Within SevenNet-l3i5 (machine-learned potential), MnAs4 [P-1] (remark: doubtful) is found to have a formation energy of -0.14 eV/atom.